crystal & space group & theory & result \\
\hline
tetragonal intermetallic Ba2Zn5Al3 & P-4m2 & DFT-r2SCAN & imaginary part of the interband dielectric function at 3 eV 13; imaginary part of the interband dielectric function at 5 eV 4.3 \\
monoclinic intermetallic Sr5Zn4 & C2/m & DFT-r2SCAN & imaginary part of the interband dielectric function at 0.5 eV 68; imaginary part of the interband dielectric function at 0.75 eV 46; imaginary part of the interband dielectric function at 1 eV 33; imaginary part of the interband dielectric function at 1.25 eV 19; imaginary part of the interband dielectric function at 1.5 eV 13; imaginary part of the interband dielectric function at 2 eV 6.8 \\
orthorhombic intermetallic CaIn2Sn2 & Cmcm & DFT-r2SCAN & imaginary part of the interband dielectric function at 0.5 eV 199; imaginary part of the interband dielectric function at 0.75 eV 105; imaginary part of the interband dielectric function at 1 eV 55; imaginary part of the interband dielectric function at 1.25 eV 39; imaginary part of the interband dielectric function at 1.5 eV 35; imaginary part of the interband dielectric function at 2 eV 20 \\
rhombohedral intermetallic Ca2Mg7 & R-3m & DFT-r2SCAN & imaginary part of the interband dielectric function at 3 eV 4.7; imaginary part of the interband dielectric function at 5 eV 1.6 \\